Computed values

InGaZnO4 with an amorphous structure, reaction Zn-O + CH3OH → Zn-OCH3 + H-O of one molecule with one Zn-O bond, at one 1.99 Å bond picked as typical, with the attacked Zn bonded to 5 O, and the leaving O to 3 Zn and 1 Ga at angles of 101°, 105° and 132° to the bond by PBE0-D3(BJ) on r2SCAN+rVV10 geometries (remark: a learned potential made the glass; a higher saddle may lie on the way) => calculated E_LUMO − E_HOMO at Γ for the TS cell 3.40 eV